clean CoSi2(111) surface with Si–Co–Si trilayer termination, surface Co atom (bonded to 7 Si, and to Br and Ti of the adsorbate; 0.3 Å below the adsorbate-free surface's top heavy atom) beside reacted TiBr4 (split into Br3Ti (on Co and Si) and Br (on Co and Si)), 0.91 nm⁻² coverage | RPBE ΔSCF on r²SCAN+rVV10 geometries (remark: its lab check passed, but had no case like this; its calibration, in a metal, may not carry over; other products may be lower) | core-level Co 2p3/2 binding energy (from the Fermi level, calibrated to one measured line) 778.48 eV
unpassivated germanium (100) in the p(2×2) tilted-dimer structure, Co atom (bonded to 5 C and Co, and to Ge of the surface) of intact adsorbed dicobalt hexacarbonyl tert-butylacetylene, 0.78 nm⁻² coverage | HSE06 ΔSCF on r²SCAN+rVV10 geometries (remark: its lab check passed, but had no case like this; partly dissociated, with a bond stretched by over 18%; its calibration, in a metal, may not carry over; less sure for a transition metal in a compound) | core-level Co 2p3/2 binding energy (from the vacuum level of the adsorbate-free surface, calibrated to one measured line) 784.97 eV
bare Pt(111), Co atom (in C6H5CoO; bonded to 6 C, and to 2 Pt of the surface) of the adsorbed product of the step CoCp(CO)2 → Co(C5H5)(CO)* + CO*, coverage 0.94 per nm² | PBEsol ΔSCF on r²SCAN+rVV10 geometries (remark: its lab check passed, but had no case like this; not fully relaxed in its magnetic state; its calibration, in a metal, may not carry over; the product may have lower forms; less sure for a transition metal in a compound) | core-level Co 2p3/2 binding energy (from the Fermi level, calibrated to one measured line) 778.65 eV
clean Co(0001), surface Co atom (bonded to 9 Co, and to C and O of the adsorbate; level with the adsorbate-free surface's top heavy atom; one of 3 alike) beside the adsorbed product of the step CCTBA → CO* + C11H10Co2O5* (CCTBA dissociates at its Co-C bond), 1.19 nm⁻² coverage | RPBE ΔSCF on r²SCAN+rVV10 geometries (remark: its lab check passed, but had no case like this; its calibration, in a metal, may not carry over; the product may have lower forms; about the mean of a spin-split line) | core-level Co 2p3/2 binding energy (from the Fermi level, calibrated to one measured line) 778.16 eV
clean (0001) face of Al2O3 in the alpha phase, Co atom (in C11H10Co2O5; bonded to 4 C and Co, and to O of the surface) of the adsorbed product of the step CCTBA → CO* + C11H10Co2O5* (CCTBA dissociates at its Co-C bond), 0.73 nm⁻² coverage | r²SCAN ΔSCF on r²SCAN+rVV10 geometries (remark: its lab check passed, but had no case like this; its calibration, in a metal, may not carry over; the product may have lower forms; less sure for a transition metal in a compound) | core-level Co 2p3/2 binding energy (from the vacuum level of the adsorbate-free surface, calibrated to one measured line) 785.53 eV
hydroxyl-covered monoclinic ZrO2(-111) with a bridging OH density of 4.5 × 10¹⁴ cm⁻², Co atom (bonded to 7 C) of intact adsorbed CoCp(CO)2, 0.75 nm⁻² coverage | r²SCAN ΔSCF on r²SCAN+rVV10 geometries (remark: its lab check passed, but had no case like this; its calibration, in a metal, may not carry over; less sure for a transition metal in a compound) | core-level Co 2p3/2 binding energy (from the vacuum level of the adsorbate-free surface, calibrated to one measured line) 786.16 eV
dried a-SiO2 slab with a free OH coverage of 1.4 nm⁻² and strained Si exposed at the surface, Co atom (bonded to 7 C, and to Si of the surface) of intact adsorbed CoCp(CO)2, 0.69 nm⁻² coverage | PBEsol ΔSCF on r²SCAN+rVV10 geometries (remark: its lab check passed, but had no case like this; one small patch, and a learned potential made the glass; the surface is metastable, as it has a lower form; its calibration, in a metal, may not carry over; at best metastable, as a reacted form is lower; less sure for a transition metal in a compound) | core-level Co 2p3/2 binding energy (from the vacuum level of the adsorbate-free surface, calibrated to one measured line) 787.47 eV